| Compound | Space group | System | Functional | Remark | Result |
|---|---|---|---|---|---|
| Mg14Rh6IrCu21 | P-1 | - | RPBE | +2.26 eV and +2.14 eV on other faces | DFT-RPBE adsorption energy E_ads of C 2.64 eV |
| BaIrSn2(010) | No. 63 | slab: large | RPBE | - | DFT-RPBE adsorption energy E_ads of C 3.48 eV; RPBE-calculated adsorption energy E_ads for CH3 0.81 eV; RPBE adsorption energy of C relative to that of CH3 2.67 eV |
| Pt4Zn11Al(111) | No. 139 | slab: large | RPBE | relaxed again to a volume 8% larger than its try's | DFT-RPBE adsorption energy E_ads of C 3.58 eV; DFT-RPBE adsorption energy E_ads of O -0.21 eV; ΔE_C* − ΔE_O* (RPBE) 3.80 eV |
| naquite (FeSi) | - | (100) facet | RPBE | - | DFT-RPBE adsorption energy E_ads of C 2.46 eV |
| orthorhombic inverse perovskite Ca3GeO | No. 62 | - | RPBE | - | DFT-RPBE adsorption energy E_ads of C 3.47 eV |
| Ba3HfTi2N6 | C2/m | (001) surface | RPBE | - | DFT-RPBE adsorption energy E_ads of C 2.79 eV |
| LaNi2SbP | No. 129 | - | RPBE | +3.04 eV on another face | DFT-RPBE adsorption energy E_ads of C 2.77 eV |
| Pd5Te(0001) | No. 189 | - | RPBE | - | DFT-RPBE adsorption energy E_ads of C 2.22 eV |
| ZrPtGa(11-22) | No. 190 | - | RPBE | - | DFT-RPBE adsorption energy E_ads of C 2.02 eV |
| Sr2Ti2Sb2OF2(103) | No. 139 | - | RPBE | - | DFT-RPBE adsorption energy E_ads of C 2.19 eV |
| NaLaNi4In4(100) | No. 10 | - | RPBE | relaxed again to a volume 10% larger than its try's | DFT-RPBE adsorption energy E_ads of C 2.36 eV; DFT-RPBE adsorption energy E_ads of O 0.15 eV; ΔE_C* − ΔE_O* (RPBE) 2.21 eV |
| Heusler Pd2MnGe(110) | No. 225 | - | RPBE | - | DFT-RPBE adsorption energy E_ads of C 2.49 eV; RPBE-calculated adsorption energy E_ads for CH3 0.96 eV; RPBE adsorption energy of C relative to that of CH3 1.53 eV |
| pyrite-type PdAs2(100) | - | slab: large | RPBE | - | DFT-RPBE adsorption energy E_ads of C 3.78 eV; RPBE-calculated adsorption energy E_ads for CH3 0.53 eV; RPBE adsorption energy of C relative to that of CH3 3.25 eV |
| TaPt4Zn3 | No. 123 | - | RPBE | +3.05 eV on another face | DFT-RPBE adsorption energy E_ads of C 1.90 eV |
| Co2Pt5B2(0001) | No. 164 | slab: large | RPBE | relaxed again to a volume 9% larger than its try's | DFT-RPBE adsorption energy E_ads of C 3.94 eV; RPBE-calculated adsorption energy E_ads for CH3 0.75 eV; RPBE adsorption energy of C relative to that of CH3 3.20 eV |
| full-Heusler LiIrGa2(111) | - | slab: large | RPBE | relaxed again to a volume 10% larger than its try's | DFT-RPBE adsorption energy E_ads of C 3.39 eV; RPBE-calculated adsorption energy E_ads for CH3 0.70 eV; RPBE adsorption energy of C relative to that of CH3 2.69 eV |